GaTi₂C(11-20) [R3m, no. 160] (6.1 Å film) was studied in r2SCAN+SOC (remark: doubtful: it includes the strain energy of another functional's geometry), where its specific surface energy equals 2.4 J/m².